| Formula | Case | Method | Remark | Result |
|---|---|---|---|---|
| In2O3 with an amorphous structure | O atom (bonded to 3 In at 2.07 to 2.16 Å), defect-free, quenched sample 2 | r2SCAN with semicore states | such values missed their lab check; a learned potential made the glass | quadrupole coupling C_Q of ¹⁷O 3.86 MHz |
| amorphous multicomponent oxide with In, Ga and Zn cations in a mole ratio of 2:1:2 | O atom (bonded to 1 In, 1 Ga and 2 Zn; 2.77 Å from the defect) at an O vacancy holding one H (charge +1; as H on metal; the missing O was bonded to 1 In, 1 Ga and 1 Zn; nearest metals Ga at 1.6 Å, Zn at 2.0 Å, In at 2.4 Å, Zn at 3.5 Å and Zn at 3.7 Å) | DFT (r2SCAN) | such values missed their lab check; a learned potential made the glass | quadrupole coupling C_Q of ¹⁷O 1.88 MHz; field-gradient asymmetry η 0.60 |
| InGaZnO4 quenched into the amorphous state at 3 K ps⁻¹ | O atom (bonded to 1 In, 1 Ga and 1 Zn; 3.29 Å from the defect) at an O vacancy (charge 0; the missing O was bonded to 2 In, 1 Ga and 1 Zn; nearest metals Zn at 1.5 Å, In at 1.9 Å, Ga at 2.1 Å, In at 3.0 Å and Ga at 3.6 Å) | DFT (r2SCAN) | such values missed their lab check; a learned potential made the glass; includes a lasting rearrangement of the glass | quadrupole coupling C_Q of ¹⁷O 5.04 MHz; field-gradient asymmetry η 0.62 |
| amorphous oxide of In and Ga in the atomic ratio 1:1 | O atom (bonded to 1 In and 2 Ga at 1.84 to 2.43 Å), defect-free, quenched sample 4 | LAK on r2SCAN geometries | such values missed their lab check; a learned potential made the glass | quadrupole coupling C_Q of ¹⁷O 4.80 MHz |
| amorphous In-Ga-Zn oxide (In:Ga:Zn = 3:1:2) | O atom (bonded to 3 In and 1 Zn; 3.10 Å from the defect) at an O vacancy holding one H (charge +1; as H on metal; the missing O was bonded to 2 In, 1 Ga and 1 Zn; nearest metals In at 2.0 Å, In at 2.2 Å, Ga at 2.3 Å, Zn at 2.9 Å and Ga at 3.3 Å) | DFT (r2SCAN) | such values missed their lab check; a learned potential made the glass | quadrupole coupling C_Q of ¹⁷O 2.56 MHz; field-gradient asymmetry η 0.47 |
| amorphous In-Ga-Zn oxide (In:Ga:Zn = 4:1:1) | O atom (bonded to 3 In and 1 Zn at 1.97 to 2.33 Å), defect-free, quenched sample 1 | LAK on r2SCAN geometries | such values missed their lab check; a learned potential made the glass | quadrupole coupling C_Q of ¹⁷O -3.26 MHz |
| amorphous multicomponent oxide with In, Ga and Zn cations in a mole ratio of 1:1:4 | O atom (neighbours Ga at 1.82 Å (which has 4 O), Zn at 1.98 Å (4 O), Zn at 1.99 Å (4 O); 2.93 Å from the defect) at an O vacancy holding one H (charge -1; as H on metal; the missing O was bonded to 1 In, 1 Ga and 2 Zn; nearest metals Zn at 1.6 Å, In at 1.6 Å, Zn at 2.1 Å, Zn at 2.4 Å and Ga at 2.9 Å) | HSE06 on r2SCAN geometries | such values missed their lab check; a learned potential made the glass; it may ionize in a larger cell; metals trap two of the electrons, and in HSE06 such forms are almost never as stable as charge +1; the sign means little, as η is near 1 | quadrupole coupling C_Q of ¹⁷O -3.62 MHz; field-gradient asymmetry η 0.94 |
| amorphous multicomponent oxide with In, Ga and Zn cations in a mole ratio of 2:1:1 | O atom (bonded to 3 In and 1 Ga; 2.60 Å from the defect) at an O vacancy holding one H (charge -1; as H on metal; the missing O was bonded to 2 In and 1 Ga; nearest metals In at 1.9 Å, Ga at 2.1 Å, In at 2.3 Å, Zn at 2.7 Å and Zn at 3.2 Å) | LAK on r2SCAN geometries | such values missed their lab check; a learned potential made the glass; it may ionize in a larger cell; metals trap two of the electrons, and in HSE06 such forms are almost never as stable as charge +1 | quadrupole coupling C_Q of ¹⁷O -3.60 MHz |
| amorphous multicomponent oxide with In, Ga and Zn cations in a mole ratio of 1:3:6 | O atom (bonded to 3 Ga and 1 Zn; 3.01 Å from the defect) at an O vacancy holding one H (charge -1; as H on metal; the missing O was bonded to 1 Ga and 3 Zn; nearest metals Ga at 1.8 Å, Zn at 1.9 Å, Zn at 2.2 Å, Zn at 2.6 Å and Zn at 3.3 Å) | DFT (r2SCAN) | such values missed their lab check; a learned potential made the glass; metals trap two of the electrons, and in HSE06 such forms are almost never as stable as charge +1 | quadrupole coupling C_Q of ¹⁷O -2.30 MHz; field-gradient asymmetry η 0.38 |
| amorphous multicomponent oxide with In, Ga and Zn cations in a mole ratio of 4:2:3 | O atom (bonded to 3 In and 1 Ga; 2.66 Å from the defect) at an O vacancy holding one H (charge -1; as H on metal; the missing O was bonded to 3 In and 1 Zn; nearest metals In at 2.2 Å, In at 2.2 Å, Zn at 2.3 Å, In at 2.3 Å and Ga at 3.2 Å) | LAK on r2SCAN geometries | such values missed their lab check; a learned potential made the glass; it may ionize in a larger cell; metals trap two of the electrons, and in HSE06 such forms are almost never as stable as charge +1 | quadrupole coupling C_Q of ¹⁷O 1.55 MHz |
| amorphous multicomponent oxide with In, Ga and Zn cations in a mole ratio of 1:3:2 | O atom (bonded to 2 Ga and 1 Zn; 3.79 Å from the defect) at interstitial H (charge -1; as a hydroxyl; nearest metals Zn at 2.2 Å, Ga at 2.5 Å, Ga at 2.7 Å, In at 2.8 Å and Ga at 3.0 Å) | LAK on r2SCAN geometries | such values missed their lab check; a learned potential made the glass; it may ionize in a larger cell; metals trap two of the electrons, and in HSE06 such forms are almost never as stable as charge +1; includes a lasting rearrangement of the glass | quadrupole coupling C_Q of ¹⁷O 4.52 MHz |
| amorphous multicomponent oxide with In, Ga and Zn cations in a mole ratio of 1:2:1 | O atom (bonded to 2 In and 2 Ga; 3.66 Å from the defect) at an O vacancy holding one H (charge +1; as H on metal; the missing O was bonded to 1 In, 2 Ga and 1 Zn; nearest metals Ga at 1.8 Å, In at 2.0 Å, Ga at 2.5 Å, Zn at 2.6 Å and Ga at 3.7 Å) | LAK on r2SCAN geometries | such values missed their lab check; a learned potential made the glass | quadrupole coupling C_Q of ¹⁷O 2.16 MHz |